We ran DFT (r2SCAN) on a Ga atom (bonded to 4 O; 3.57 Å from the defect) at interstitial H (charge -1; as H on metal; nearest metals In at 1.8 Å, In at 2.0 Å, Ga at 2.4 Å, Ga at 3.3 Å and Ga at 3.6 Å) in amorphous In-Ga-O with In:Ga = 2:1 (remark: such values missed their lab check; a learned potential made the glass; usually not the lowest form at this charge) and found that its ⁷¹Ga quadrupole coupling constant (C_Q) is 23.6 MHz and its electric-field-gradient (EFG) asymmetry η is 0.67.

When gaseous SiBr2I2 is calculated with ωB97X-D3(BJ), the dipole moment is 0.43 D.

When a surface Ge atom (bonded to Si and 2 Ge, and to O of the adsorbate; 0.6 Å below the adsorbate-free surface's top heavy atom) beside intact adsorbed O3 on clean, dimerized Si0.5Ge0.5(100) with p(2x2) dimer buckling (areal coverage of 0.82 per square nanometer) is calculated with PBEsol ΔSCF on r2SCAN+rVV10 geometries (remark: one random arrangement of the alloy; a 3p hole stands in for the 3d one; at best metastable, as a reacted form is lower), the binding energy E_b of the germanium 3d5/2 level with respect to the vacuum level of the surface without adsorbates (calibrated to one measured line) is 34.35 eV and the E_B(Ge 3d5/2) − E_B(substrate Ge 3d5/2) is 0.42 eV.

We ran LAK on r2SCAN geometries on an H atom (neighbours Ga at 1.56 Å (which has 3 O), Zn at 2.11 Å (4 O); nearest O at 2.54 and 2.69 Å) at an O vacancy holding one H (charge +1; as H on metal; the missing O was bonded to 2 Ga and 1 Zn; nearest metals Ga at 1.6 Å, Zn at 2.3 Å, Ga at 2.8 Å, Ga at 2.8 Å and Ga at 3.2 Å) in amorphous Ga-Zn-O with Ga:Zn = 5:1 (remark: such values missed their lab check, which had only other elements; a learned potential made the glass) and found that its ²H quadrupole coupling constant C_Q is 0.081 MHz and its electric-field-gradient (EFG) asymmetry η is 0.11.